Crystal & Space group & Theory & Remark & Maximum spin magnetic moment on a single atom [μ_B] & experiment \\
\hline
trigonal Mn$_3$AgYO$_8$ & P3m1 & PBE+U & - & 3.180 & - \\
monoclinic V$_8$LiNa$_3$O$_{16}$ & Pm & PBE+U & - & 1.880 & - \\
monoclinic ZrVS$_4$ & P2/m & HSEsol & - & 1.003 & - \\
monoclinic Mn$_4$NaO$_8$ & C2/m & r²SCAN & - & 3.750 & - \\
LiFePO4 & Pnma & PBEsol & not the ground state & 3.583 & ordered moment = 3.8 μB (olivine, for Fe, neutron diffraction) \\
monoclinic Co$_3$PbYO$_7$ & Cm & PBE+U & - & 2.930 & - \\
hexagonal Co$_3$FeGdB & P6/mmm & PBE+U & - & 7.010 & - \\
cubic AlFeLa$_2$O$_6$ & Fm$\bar{3}$m & LAK & - & 4.139 & - \\